Calculated properties

| formula | space group | system | functional | remark | result |
|---|---|---|---|---|---|
| AgAuPdSn(100) slab | Pmn2_1, orthorhombic | 9.4-Å-thick slab | rSCAN | doubtful: it includes the strain energy of another functional's geometry | surface formation energy 0.7 J/m2 |
| CdZnSeTe | R3m, rhombohedral | As replacing Se, 1 out of 7 | PBE | - | unit-cell edge length a 4.367 Å; lattice parameter c 21.51 Å; mean dopant-site bond length (CN = 4) 2.556 Å; relative change in volume per atom -0.101 % |
| NiCu6(001) slab | C2/m, monoclinic | 7.6-Å-thick slab | r2SCAN | doubtful: it includes the strain energy of another functional's geometry | surface formation energy 1.9 J/m2 |
| ZrTiN2 | P-6m2, hexagonal | - | PBE | - | heat of formation -1.6 eV atom⁻¹ |
| chalcopyrite CuInSe2(110) slab | - | 6.1-Å-thick slab | PBEsol | - | surface formation energy 0.4 J/m2 |
| W2MoSi6(100) slab | C2/m, monoclinic | 11.8-Å-thick slab | PBE | - | work function 4.8 eV |
| IrSn2 | Fm-3m | Cd substituting for Sn, 1 in 16 | PBEsol | - | unit-cell edge length a 6.342 Å; mean dopant-site bond length (CN = 4) 2.817 Å; relative change in volume per atom -0.267 % |
| LaTiTaO6(11-20) slab | P312, trigonal | 5.3-Å-thick slab | PBE | - | E_vac − E_VBM 6.9 eV |
| TiVO4 | Cmmm, orthorhombic | - | PBEsol | - | DOS near EF (about ±0.2 eV) 0.481 states/eV per atom; spin polarisation in the vicinity of the Fermi level 99.51 %; largest local magnetic moment (spin contribution) 0.921 μB |
| Sb2SeTe2 | R3m, rhombohedral | isolated sheet, number of layers: 1 | LDA | doubtful | electron affinity 4.7 eV |
| CsCl-type ScAl | - | Au replacing Al, 1 out of 16 | RPBE | doubtful: it includes the strain energy of another functional's geometry | substitution energy E_sub -0.5 eV |
| In2Bi(11-20) slab | P-6m2, hexagonal | 13.6-Å-thick slab | PBEsol | - | DOS near EF (about ±0.2 eV) 0.516 states/eV per atom |